Li7KO4 in P-43m by MACE-MPA-0 (machine-learned potential) (remark: doubtful: the cell and its end members may not have kept one structure) => Li2O–K2O mixing energy (Fm-3m endmembers as reference) 197.9 meV per atom
Li3K5O4 in P-43m by HSE06 (remark: doubtful: the cell and its end members may not have kept one structure) => Li2O–K2O mixing energy (Fm-3m endmembers as reference) 345.6 meV per atom